When the gas-phase reaction Ru(C2H5)Cp(CO) + Si(OOH)(OSiH3)3 → RuH(OOSi(OSiH3)3)(C2H5)Cp(CO) (second reactant: a molecular model of a hydroperoxide; surface modeled: silica) is calculated with ωB97M-V//ωB97X-D3(BJ) (remark: not checked against measurements), the 298 K activation enthalpy for the singlet channel measured from the separated-reactant asymptote is 54.4 kJ mol⁻¹.
When α-PbO2-type TiO2 with 4 Al for Ti and 2 O vacancies in 12 formula units (one quasi-random cell, stress-free) is calculated with DFT (PBEsol) (remark: the same calculation in r2SCAN+rVV10 missed its lab check; the α-PbO2-type cell is partly reconstructed; these methods wrongly put other TiO2 phases below rutile; the α-PbO2-type cell's phonons weren't tested), the energy relative to rutile is -39.8 meV per formula unit.